BCT-zinc oxide, (100) slab, 11.0 Å film
functional: PBEsol+D3(BJ)
surface energy: 1.2 J/m2

copper (Cu), (110) slab, 3.8 Å film
functional: LDA (VWN)
remark: doubtful
density of states within about 0.2 eV of the Fermi level: 0.313 states/eV per atom

NiAg (Pm-3m), (110) surface, 8.5 Å film
functional: GGA-PBEsol
work function: 4.8 eV

rhombohedral Fe₃Ni₂ (R3̄m, no. 166), (0001) slab, 8.2 Å film
functional: GGA-PBEsol
magnetic moment: 2.0 μB/atom

monoclinic Sn₃S₂Se₄ (Cm, no. 8)
functional: r2SCAN+D3(BJ)
calculated band gap: 0.8 eV

tetragonal Mo₅As₄ (I4/m, no. 87)
functional: GGA-PBE
density of states within about 0.2 eV of the Fermi level: 0.460 states/eV per atom

MoSi2-type CuZr₂, substitutional Au on the Cu site, 1 in 9
functional: GGA-PBEsol
substitution energy: -0.8 eV

monoclinic molybdenum diphosphide (MoP₂) (C2/m, no. 12), (100) slab, 14.7 Å film
functional: DFT-LDA
remark: doubtful: it includes the strain energy of another functional's geometry
surface energy: 1.8 J/m2